DFT results

ordered Mg$_{0.5}$Cd$_{0.25}$Zn$_{0.25}$O (space group P-4m2), ε_[001] = -1%, uniaxial
functional: r2SCAN
strain energy per atom: 0.188 meV/atom
uniaxial stress σ (positive in tension): -0.456 GPa